First-principles data

B3PW91 predicts that cubic KNa2Bi in Fm-3m, No. 225 has a computed band gap of 0.99 eV.

PBEsol+D3(BJ) gives monoclinic copper(III) fluoride (CuF3) in C2/m, No. 12 a computed band gap of 0.00 eV.